Calculated properties

Task: estimate the ωB97X-D3(BJ) result for gaseous ZrFCl (name: chlorofluorozirconium).
Answer: harmonic wavenumber (mode 1 of 3 in ascending order) 86 cm-1, harmonic wavenumber (mode 2 of 3 in ascending order) 389 cm-1 and harmonic wavenumber (mode 3 of 3 in ascending order) 638 cm-1

Task: estimate the rev-vdW-DF2 result for the band of the bend of GaH bonded to three N (9 modes per cell) on GaN(0001), with H on three in four of the top Ga atoms (1.0 nm² cell) (remark: the slab has an unscreened polarization field).
Answer: harmonic wavenumber (intensity-weighted mean) 532 cm-1

Q: What does r²SCAN+rVV10 give for the band of the bend of SiH bonded to three Si (the higher in wavenumber of 2 such; one mode per cell) at the reacting site before the step SiH3CH3(g) → SiH2CH3* + H* (at two bonded surface atoms (bare Si and bare Si)) on otherwise H-passivated (110) surface of Si (1.3 nm² cell)?
A: The harmonic wavenumber is 648 cm-1 and the harmonic wavenumber with D in place of H is 484 cm-1.

Q: What does RPBE at r²SCAN's lattice give for a pair made of an interstitial H atom and a Ti atom occupying a Si lattice site (H_i–Ti_Si) in β-Si3N4 (charge 0, Cs symmetry, local vibrational mode: the 3rd highest of 3, mostly of atoms other than the defect's H, in a phonon gap) (remark: its lab check passed, but had no case like this)?
A: The harmonic wavenumber is 787 cm-1.

Q: What does RPBE at r²SCAN's lattice give for a pair made of a Si atom occupying a Hf lattice site and a Ba atom occupying a Hf lattice site (Si_Hf–Ba_Hf) in baddeleyite-type HfO2 (charge -2, C1 symmetry, local vibrational mode: the highest of 2, mainly a stretch of O-Si) (remark: its lab check passed, but had no case like this)?
A: The harmonic wavenumber is 877 cm-1.

Task: estimate the ωB97X-D3(BJ) result for gaseous IrCl3⁺ (doublet, cation of: iridium trichloride) (remark: a ground state's spin is unsure).
Answer: harmonic wavenumber (mode 1 of 6 in ascending order) 51 cm-1, harmonic wavenumber (mode 2 of 6 in ascending order) 55 cm-1, harmonic wavenumber (mode 3 of 6 in ascending order) 121 cm-1, harmonic wavenumber (mode 4 of 6 in ascending order) 448 cm-1, harmonic wavenumber (mode 5 of 6 in ascending order) 482 cm-1 and harmonic wavenumber (mode 6 of 6 in ascending order) 494 cm-1

Q: What does ωB97X-D3(BJ) give for gaseous Ru(CO)⁻ (doublet, anion of: carbonylruthenium)?
A: The harmonic wavenumber (mode 1 of 4 in ascending order) is 406 cm-1, the harmonic wavenumber (mode 2 of 4 in ascending order) is 407 cm-1, the harmonic wavenumber (mode 3 of 4 in ascending order) is 589 cm-1 and the harmonic wavenumber (mode 4 of 4 in ascending order) is 1857 cm-1.

Q: What does ωB97X-D3(BJ) give for gaseous MnI3⁻ (sextet, anion of: manganese triiodide)?
A: The harmonic wavenumber (mode 1 of 6 in ascending order) is 41 cm-1, the harmonic wavenumber (mode 2 of 6 in ascending order) is 43 cm-1, the harmonic wavenumber (mode 3 of 6 in ascending order) is 78 cm-1, the harmonic wavenumber (mode 4 of 6 in ascending order) is 133 cm-1, the harmonic wavenumber (mode 5 of 6 in ascending order) is 260 cm-1 and the harmonic wavenumber (mode 6 of 6 in ascending order) is 261 cm-1.

Task: estimate the r²SCAN+rVV10 result for the band of the bend of OH bonded to two Al (the 3rd highest in wavenumber of 3 such; one mode per cell) at the reacting site after the step O-H* + MoF6 → O-MoF5* + HF on hydroxylated α-Al2O3(0001), with 15.3 bridging OH per nm² (1.4 nm² cell) (remark: such values missed their lab check in r2SCAN+rVV10; the product may have lower forms).
Answer: harmonic wavenumber 775 cm-1

Task: estimate the r²SCAN+rVV10 result for the band of the Si-O stretch of O bonded to Hf and Si (mixed with the Hf-O stretch of O bonded to Hf and Si; one mode per cell) at the reacting site after the step O-HfCl3* + H2O → O-HfCl2(OH)* + HCl (earlier: HfCl4 binds at O-H and loses Cl as HCl) on hydroxylated α-cristobalite SiO2(101) (single silanols, 4.9 OH/nm²) (1.6 nm² cell) (remark: such values missed their lab check in r2SCAN+rVV10; the product may have lower forms).
Answer: harmonic wavenumber 1016 cm-1 and harmonic wavenumber with D in place of H 1024 cm-1

Q: What does ωB97X-D3(BJ) give for gaseous Cu(NH2) (name: amidocopper)?
A: The harmonic wavenumber (mode 1 of 6 in ascending order) is 593 cm-1, the harmonic wavenumber (mode 2 of 6 in ascending order) is 625 cm-1, the harmonic wavenumber (mode 3 of 6 in ascending order) is 766 cm-1, the harmonic wavenumber (mode 4 of 6 in ascending order) is 1556 cm-1, the harmonic wavenumber (mode 5 of 6 in ascending order) is 3492 cm-1 and the harmonic wavenumber (mode 6 of 6 in ascending order) is 3574 cm-1.

Task: estimate the rev-vdW-DF2 result for the band of the antisymmetric C-H stretch of CH3 bonded to Si (6 modes per cell) at the reacting site after the step N-H* + SiMe3(NMe2) → N-SiMe3* + HNMe2 on NH2/H-terminated AlN(10-10) (one NH2 on each surface Al, one H on each surface N) (0.9 nm² cell) (remark: the product may have lower forms).
Answer: harmonic wavenumber (intensity-weighted mean) 3003 cm-1

Task: estimate the ωB97X-D3(BJ) result for gaseous RuFCl2⁻ (quintet, anion of: dichlorofluororuthenium).
Answer: harmonic wavenumber (mode 1 of 6 in ascending order) 62 cm-1, harmonic wavenumber (mode 2 of 6 in ascending order) 82 cm-1, harmonic wavenumber (mode 3 of 6 in ascending order) 98 cm-1, harmonic wavenumber (mode 4 of 6 in ascending order) 294 cm-1, harmonic wavenumber (mode 5 of 6 in ascending order) 308 cm-1 and harmonic wavenumber (mode 6 of 6 in ascending order) 502 cm-1

Q: What does ωB97X-D3(BJ) give for gaseous Co(NH2) (name: amidocobalt)?
A: The harmonic wavenumber (mode 1 of 6 in ascending order) is 388 cm-1, the harmonic wavenumber (mode 2 of 6 in ascending order) is 635 cm-1, the harmonic wavenumber (mode 3 of 6 in ascending order) is 660 cm-1, the harmonic wavenumber (mode 4 of 6 in ascending order) is 1548 cm-1, the harmonic wavenumber (mode 5 of 6 in ascending order) is 3534 cm-1 and the harmonic wavenumber (mode 6 of 6 in ascending order) is 3611 cm-1.

Task: estimate the HSE06 hybrid DFT result for C on S's site in 2H-WS2 (space group P63/mmc) (2H polytype, at the measured lattice, charge 0, C3v symmetry, local vibrational mode: the 2nd highest of 2).
Answer: harmonic wavenumber 651 cm-1

Task: estimate the PBEsol at r²SCAN's lattice result for an interstitial C atom (C_i) in monoclinic ZrO2 (charge +4, C1 symmetry, local vibrational mode: the 2nd highest of 4) (remark: its lab check passed, but had no case like this; the structure may be metastable in r2SCAN).
Answer: harmonic wavenumber 1401 cm-1

Q: What does DFT (PBEsol) give for the band of the rock of CH3 bonded to C (mixed with the rock of CH2 bonded to C and N; the 3rd highest in wavenumber of 3 such; one mode per cell) at the reacting site after the step O-H* + Hf(NEtMe)4 → O-Hf(NEtMe)3* + HNEtMe on Ge(100)-(2×1), with one OH and one H on each dimer, and every OH on the same side of the row (1.3 nm² cell) (remark: the product may have lower forms)?
A: The harmonic wavenumber is 776 cm-1.

Task: estimate the rev-vdW-DF2 result for the band of the bend of CH bonded to two C and Ru (mixed with the bend of NH bonded to C and Ru; C-C stretch of CH bonded to two C and Ru; the 4th highest in wavenumber of 7 such; 3 modes per cell) at the reacting site after the step aniline → NHPh* + H* (aniline dissociates at a bond to H) on Ru(0001) with no preadsorbed species (1.0 nm² cell) (remark: such values missed their lab check in r2SCAN+rVV10; the product may have lower forms).
Answer: harmonic wavenumber (intensity-weighted mean) 1095 cm-1

Q: What does RPBE at r²SCAN's lattice give for Si on Ga's site next to a vacancy of Zn in InGaZnO4 (space group P2/m) (Ga and Zn ordered in rows, charge -1, C1 symmetry, local vibrational mode: the 2nd highest of 4, mainly a stretch of O-Si) (remark: its lab check passed, but had no case like this)?
A: The harmonic wavenumber is 849 cm-1.

Task: estimate the HSE06 at r²SCAN's lattice result for a pair made of an interstitial H atom and a Ga atom occupying a Si lattice site (H_i–Ga_Si) in 4H-SiC (4H polytype, charge 0, C1 symmetry, local vibrational mode: the 3rd highest of 3, a bend or wag of H across its bond to C, in a phonon gap) (remark: its lab check passed, but had no case like this).
Answer: harmonic wavenumber 669 cm-1

Task: estimate the r2SCAN meta-GGA result for a pair made of a Be atom occupying a Ga lattice site and an As-on-Ga antisite (Be_Ga–As_Ga) in zincblende GaAs (space group F-43m) (charge -1, Cs symmetry, local vibrational mode: the 2nd highest of 3).
Answer: harmonic wavenumber 470 cm-1 and harmonic wavenumber (64-site cell, one k-point) 490 cm-1

Task: estimate the r2SCAN meta-GGA result for N on O's site next to Si on In's site in bixbyite In2O3 (space group Ia-3) (charge 0, C1 symmetry, local vibrational mode: the 2nd highest of 7 found about its light atoms, mainly a stretch of O-Si) (remark: its lab check passed, but had no case like this; the structure may be metastable in r2SCAN).
Answer: harmonic wavenumber 738 cm-1 and harmonic wavenumber (³⁰Si in place of ²⁸Si at the defect's Si) 732 cm-1

Task: estimate the ωB97X-D3(BJ) result for gaseous IrBr3⁻ (doublet, anion of: iridium tribromide) (remark: a ground state's spin is unsure).
Answer: harmonic wavenumber (mode 1 of 6 in ascending order) 44 cm-1, harmonic wavenumber (mode 2 of 6 in ascending order) 68 cm-1, harmonic wavenumber (mode 3 of 6 in ascending order) 86 cm-1, harmonic wavenumber (mode 4 of 6 in ascending order) 219 cm-1, harmonic wavenumber (mode 5 of 6 in ascending order) 255 cm-1 and harmonic wavenumber (mode 6 of 6 in ascending order) 276 cm-1

Q: What does ωB97X-D3(BJ) give for gaseous ScCl3⁻ (doublet, anion of: scandium trichloride)?
A: The harmonic wavenumber (mode 1 of 6 in ascending order) is 78 cm-1, the harmonic wavenumber (mode 2 of 6 in ascending order) is 81 cm-1, the harmonic wavenumber (mode 3 of 6 in ascending order) is 85 cm-1, the harmonic wavenumber (mode 4 of 6 in ascending order) is 273 cm-1, the harmonic wavenumber (mode 5 of 6 in ascending order) is 384 cm-1 and the harmonic wavenumber (mode 6 of 6 in ascending order) is 384 cm-1.